Formula, Symmetry, Case, Method, Remark, Result
NiAl, Pm-3m, "Co migration by the vacancy mechanism, on Al's site, paired with a vacancy of Al", r2SCAN meta-GGA, not checked against measurements; an upper bound; activation energies built on it missed their lab check, "3D migration barrier 2.19 eV; highest transition-state energy among the impurity hops, referenced to the ground-state impurity–vacancy complex 1.25 eV"
"gadolinium and silicon co-doped monoclinic ZrO2 (P21/c) on 6.25% and 3.12% of cation sites respectively, with 1.56% of O sites vacant for charge compensation", -, "fully relaxed Zr29Gd2SiO63 supercell, one special quasi-random structure", HSE06 on r²SCAN+rVV10 geometries, not checked against measurements; 4f levels left out, calculated energy gap (counting any defect levels) 5.3 eV
"MoSe2 (2H polytype, P63/mmc) containing 5.0×10²⁰ P atoms per cm³ on 1.56% of its Se lattice sites", -, "bulk layered structure, periodically repeated neutral impurities, r2SCAN+rVV10 lattice of the pure host, spin-orbit coupling not included", LAK on r²SCAN+rVV10 geometries, not checked against measurements; the sampled k-points may miss some valleys, height of the valence-band maximum (VBM) above the Fermi energy 0.185 eV; conduction band edge energy measured from the Fermi level 1.184 eV
ordered Hf0.5Zr0.5O2, Pc, "substitutional gallium on the hafnium site neighboring an oxygen vacancy, ordered alloy, ground-state structure in each charge state", HSE06 hybrid DFT, not checked against measurements, "lowest principal value of the force dipole tensor at defect charge q = +1, Fermi level at the top of the valence band (positive when it dilates the crystal) -8.1 eV; elastic dipole P_mid (intermediate eigenvalue, positive for outward expansion of the crystal), charge +1, E_F = VBM -3.8 eV; maximum principal elastic dipole, charge +1, E_F − E_VBM = 0 (positive for expansion) -1.2 eV"
gas-phase dipolar dissociation e⁻ + Rh(C2H4)(CO) → Rh(C2H4)⁻ + CO⁺ + e⁻, -, -, r²SCAN-D4//ωB97X-D3(BJ), not checked against measurements, thermochemical threshold E_th(0 K) 15.29 eV
cassiterite (SnO2), -, "substitutional gallium on the tin site neighboring the hydrogen interstitial, defect charge of 0", r2SCAN meta-GGA, "such values missed their lab check, which had only other elements", average change in tin 3d binding energy from its perfect-crystal value for 2 atoms 3.1 Å from the defect center (initial-state approximation) 0.28 eV; initial-state Sn 3d core-level binding energy shift relative to the pristine crystal for an atom 3.3 Å from the defect center -0.09 eV; initial-state Sn 3d core-level binding energy shift relative to the pristine crystal for an atom 3.9 Å from the defect center 0.09 eV
5-layer WS2 slab with the stacking sequence AbA-BaB-AcA-CbC-BcB, -, "stacking listed bottom to top, anions in uppercase", HSE06 on r²SCAN+rVV10 geometries, not checked against measurements, E_v(Γ) vs. top-surface vacuum level -5.566 eV; VBM weight on layer 1 from the bottom 2 %; VBM weight on layer 2 from the bottom 14 %; VBM weight on layer 3 from the bottom 36 %; VBM weight on layer 4 from the bottom 38 %; VBM weight on layer 5 from the bottom 10 %
Nb, Im-3m, "under (110)[1-11] shear, all other stress components relaxed", r2SCAN meta-GGA, the structure may change to another form before the highest stress, Cauchy shear stress at 17.5% shear strain 6.17 GPa; Cauchy shear stress at 21% shear strain 6.78 GPa; Cauchy shear stress at 22.8% shear strain 6.72 GPa; Cauchy shear stress at 24.5% shear strain 6.26 GPa